DFT results

1. ScNiSb(110) [F-43m] on top of SrN2O6(110) [Pa-3]: r²SCAN+rVV10 with HSE06 band edges valence offset (film less substrate) 5.15 eV, conduction offset (film less substrate) -0.27 eV
2. MgGeP2(100) [I-42d] on top of AlP(100) [F-43m], fit 2: r²SCAN+rVV10 (remark: not checked against measurements) valence offset (film less substrate) 0.18 eV, conduction offset (film less substrate) -0.01 eV
3. Cmc21 Si2N2O(110) on Ia-3 In2O3(100): r²SCAN+rVV10 with HSE06 band edges valence offset (film less substrate) 1.37 eV, conduction offset (film less substrate) 5.41 eV
4. GdAlO3(001) [Pnma] on top of GaSb(110) [F-43m]: r²SCAN+rVV10 with HSE06 band edges (remark: 4f levels left out) valence offset (film less substrate) -3.23 eV, conduction offset (film less substrate) 2.99 eV
5. GaAs(100) [F-43m] on top of SrBi2Ta2O9(100) [Cmc21]: r²SCAN+rVV10 with HSE06 band edges valence offset (film less substrate) 2.93 eV, conduction offset (film less substrate) 0.50 eV
6. AlNbO4(001) [C2/m] on top of InSe(0001) [P-6m2]: r²SCAN+rVV10 with HSE06 band edges valence offset (film less substrate) -2.92 eV, conduction offset (film less substrate) 1.10 eV
7. GdNbO4(010) [C2/c] on top of TiO2(100) [P42/mnm]: r²SCAN+rVV10 with HSE06 band edges (remark: 4f levels left out) valence offset (film less substrate) -0.50 eV, conduction offset (film less substrate) 1.31 eV
8. TiO2(110) [P42/mnm] on top of ZrSiO4(100) [I41/amd]: r²SCAN+rVV10 with HSE06 band edges valence offset (film less substrate) 1.35 eV, conduction offset (film less substrate) -1.76 eV
9. Ga4GeO8(20-1) [C2/m] on top of 6H SiC(10-10): r²SCAN+rVV10 with HSE06 band edges valence offset (film less substrate) -2.66 eV, conduction offset (film less substrate) -1.32 eV
10. Al2O3(01-12) [R-3c] on top of Pb2OClF(001) [Cmme]: r²SCAN+rVV10 with HSE06 band edges valence offset (film less substrate) -0.79 eV, conduction offset (film less substrate) 4.06 eV
11. CdS(10-10) [P63mc] on top of Fe3Al2Si3(001) [P-1]: r²SCAN+rVV10 with HSE06 band edges valence offset (film less substrate) -1.83 eV, conduction offset (film less substrate) -0.64 eV
12. La4Ti3O12(0001) [R-3] on top of Nb2O5(100) [C2/c]: r²SCAN+rVV10 with HSE06 band edges valence offset (film less substrate) 0.74 eV, conduction offset (film less substrate) 1.13 eV